Calculated properties

- Hf2Zr3C5 (space group R-3m): PET-OMat-S (machine-learned potential) (remark: without LO-TO splitting) top zone-centre optical mode 664 1/cm
- TiCoNi2Si8 (space group Cmmm): PET-OMat-S (machine-learned potential) (remark: without LO-TO splitting) top zone-centre optical mode 399 1/cm
- bismuth scandium oxide BiScO3 (space group R3c): PET-OMat-S (machine-learned potential) (remark: without LO-TO splitting) top zone-centre optical mode 628 1/cm
- C1 N3 Nb4 (space group Pm-3m): SevenNet-l3i5 (machine-learned potential) (remark: without LO-TO splitting) top zone-centre optical mode 499 1/cm